Simulation summary

compound  system  method  remark  result
H-passivated Si(111) surface with one H bonded to each top-layer Si  band of the rock of CH3 bonded to N (mixed with the rock of CH3 bonded to C; the higher in wavenumber of 2 such; 3 modes per cell) at the reacting site after the step Si-H* + Hf(NEtMe)4 → Si-Hf(NEtMe)3* + HNEtMe, simulation cell of 1.2 nm²  PBEsol  not checked against measurements; the product may have lower forms  infrared intensity per cell for polarization perpendicular to the surface 19 km/mol
amorphous SiO$_{2}$ surface with 4.1 OH groups per nm²  band of the Si-O stretch of OH bonded to Si (mixed with the motion of the slab's own bonds; the higher in wavenumber of 2 such; one mode per cell) at the reacting site before the step O-H* + SiMe3Cl → O-SiMe2Cl* + CH4, simulation cell of 1.5 nm²  PBEsol  not checked against measurements; one small patch, and a learned potential made the glass; rough, from few k-points  IR intensity per cell summed over both in-plane directions 29 km/mol
(0001) surface of β-Si$_{3}$N$_{4}$ bearing 6.0 NH$_{2}$ and 6.0 NH per square nanometer  band of the rock of CH3 bonded to N (mixed with the rock of CH3 bonded to C; the higher in wavenumber of 2 such; 3 modes per cell) at the reacting site after the step N-H* + Hf(NEtMe)4 → N-Hf(NEtMe)3* + HNEtMe, simulation cell of 1.5 nm²  r²SCAN+rVV10  not checked against measurements; the product may have lower forms  infrared intensity per cell for polarization perpendicular to the surface 6.9 km/mol
hydroxylated α-Al2O3(0001), with 15.3 bridging OH per nm²  band of the torsion of OH bonded to Mo (mixed with the bend of OH bonded to two Al; one mode per cell) at the reacting site after the step O-MoF5* + H2O → O-MoF4(OH)* + HF (earlier: MoF6 binds at O-H and loses F as HF), 1.4 nm² cell  r²SCAN+rVV10  not checked against measurements; the product may have lower forms; less sure, as it couples to atoms that were held  infrared intensity per cell for polarization perpendicular to the surface 4.3 km/mol
OH-terminated wurtzite ZnO(0001) (5.6 bridging OH nm⁻²)  band of the bend of OH bonded to three Zn (the lower in wavenumber of 2 such; one mode per cell) at the reacting site after the step O-H* + SiMe3(NMe2) → O-SiMe3* + HNMe2, simulation cell of 1.1 nm²  PBEsol  not checked against measurements; the slab has an unscreened polarization field; the product may have lower forms; rough, from few k-points  IR intensity per cell summed over both in-plane directions 200 km/mol
hydroxyl-terminated monoclinic HfO$_{2}$($\bar{1}$11) with 2.3 terminal and 2.3 bridged OH per nm²  band of the skeletal bend at Hf bonded to F and six O (mixed with the skeletal bend at W bonded to five F and two O; the 2nd highest in wavenumber of 4 such; one mode per cell) at the reacting site after the step O-H* + WF6 → O-WF5* + HF, simulation cell of 1.3 nm²  PBEsol  not checked against measurements; the product may have lower forms; rough, from few k-points  IR intensity per cell summed over both in-plane directions 110 km/mol